Task: estimate the LDA result for Ti2CoPd2Si4 [P-3m1].
Answer: average volume per atom 14.9 Å3/atom

Q: What does SevenNet-l3i5 (machine-learned potential) give for monoclinic SnSbSe2 [P21/m] (-1.5% (001) biaxial strain)?
A: The average volume per atom is 28.2 Å3/atom.

Q: What does PET-OMAD-S (machine-learned potential) give for triclinic SrCa2In2As4 [P1] (chemically ordered, Cm)?
A: The average volume per atom is 27.6 Å3/atom.

Q: What does r²SCAN give for HfZrTiSiS8 [I-4]?
A: The average volume per atom is 19.3 Å3/atom.